| Formula | Space group | Theory | Result |
|---|---|---|---|
| type-IV clathrate silicon | - | r2SCAN | mean on site force constant (Si) 206 N/m |
| N<sub>2</sub>NiSr<sub>2</sub> | I4/mmm | r2SCAN | highest phonon frequency 820 cm-1; highest longitudinal phonon frequency at gamma 820 cm-1; mean phonon frequency 260 cm-1; Debye temperature of the mean phonon frequency 500 K; widest phonon gap 331 cm-1; zero point energy 48.4 meV/atom |